cuprite (Cu2O), V_{Cu}–Zn_{Cu} complex, charge 0, atom: Cu with 2 O at 1.85 to 1.86 Å, 2.7 Å from the defect by r2SCAN ΔSCF (remark: such values missed their lab check, which had only other elements) -> Cu 2p core-level shift relative to the perfect crystal 0.15 eV, initial-state component of the copper 2p XPS chemical shift, referenced to the defect-free host 0.15 eV, final-state relaxation contribution to the Cu 2p BE shift from the perfect-lattice value 0.00 eV
zinc-blende GaAs [F-43m], Ga_{As}–Cu_{Ga} complex, charge -2, atom: Cu with 3 As at 2.33 Å and 1 Ga at 2.66 Å, part of the defect by r2SCAN ΔSCF (remark: such values missed their lab check, which had only other elements; one k-point can split like atoms by about 0.3 eV) -> Cu 2p core-level binding energy shift relative to substitutional Cu on the Ga site in charge state -2 0.61 eV, Cu 2p BE shift due to initial-state effects, relative to the Cu-on-Ga defect at q = -2 0.59 eV, Cu 2p XPS shift due to final-state effects (referenced to copper substituting for gallium in the -2 charge state) 0.02 eV